Computed values

Formula	Symmetry	System	Functional	Result
Y3GeTe2	Immm, #71	(100)-oriented surface, thickness t = 8.4 Å	SOGGA	density of electronic states g(E) within roughly 0.2 eV on either side of the Fermi level 0.519 states/eV per atom
Y-In-Sn compound Y10In3Sn3	P-62m, #189	neutral vacant indium site (Va_{In}), 32-atom supercell	MS1	density of electronic states g(E) within roughly 0.4 eV on either side of the Fermi level 0.776 states/eV per atom
Ti-Nb-Mo-Al compound TiNb2Mo4Al	R-3m, #166	(10-10)-oriented surface, thickness t = 3.9 Å	PET-OMat-S (machine-learned potential)	γ_surf 2.26 J m⁻²
Ta2Nb4MoC7	R-3m	-	MACE-MPA-0 (machine-learned potential)	elastic modulus C44 218.0 GPa; polycrystalline Poisson's ratio ν (Hill average) 0.279